Mo$_{3}$Ru [P2$_{1}$/m] | WC | N(E) within ~0.2 eV of E$_{F}$ 0.950 states/eV per atom
MgMnSi [P4/nmm], +2.4% uniaxial strain along [001] | DFT-PBEsol | total energy per atom referenced to zero strain 3.579 meV atom⁻¹ | uniaxial stress (+ tensile, − compressive) 3.271 GPa
Ni$_{8}$In$_{4}$Co [C2/m] | PBEsol+DMFT | long-time d-shell moment in the paramagnet (maximum over sites) 1.274 Bohr magnetons | highest instantaneous on-site magnetic moment of the d electrons 1.704 Bohr magnetons | quasiparticle mass renormalization 2.459
Sr2AuAsO6 [C2/m], +0.75% biaxial strain in the (010) plane | MACE-MPA-0 (machine-learned potential) | total energy per atom referenced to zero strain 0.824 meV atom⁻¹ | avg. in-plane stress (+ = tension) 1.264 GPa
TiMo2S3Se3 [Cm] | HSE06+D3(BJ) | theoretical E$_{g}$ 0.57 eV
CdHg$_{4}$Se$_{4}$Te [Imm2] | Stillinger-Weber (force field) (remark: without LO-TO splitting) | highest phonon wavenumber at q = 0 (without LO–TO splitting) 236 cm⁻¹
CrCaF$_{6}$ [R$\bar{3}$m], on the lattice of SrCrF6 | DFT-PBEsol | N(E) within ~0.2 eV of E$_{F}$ 0.849 states/eV per atom | spin polarisation near the Fermi level 100 % | largest local magnetic moment (spin contribution) 1.615 Bohr magnetons
Sn$_{3}$Ag$_{2}$GeAs$_{6}$ [P1] | r2SCAN+rVV10 (remark: doubtful: it includes the strain energy of another functional's geometry) | formation energy per atom -0.01 eV per atom
C9H14Cl6N2O4 [P21] | rVV10 | formation energy per atom -0.46 eV per atom
Al$_{2}$WNb$_{3}$B$_{2}$ [P3m1] | PET-OMat-S (machine-learned potential) (remark: without LO-TO splitting) | highest phonon wavenumber at q = 0 (without LO–TO splitting) 660 cm⁻¹
PdCuLi$_{2}$K$_{2}$S$_{4}$ [Cm] | DFT-r2SCAN | mean first-shell distance at the Li site 2.586 Å
FeCl2, sheet | DFT-PBEsol | mean nearest-neighbour (NN) spacing 2.429 Å | distance between the outermost atomic planes 2.810 Å | length of lattice vector a 3.432 Å | mean bond length between the Fe site and its 4 nearest neighbours 2.429 Å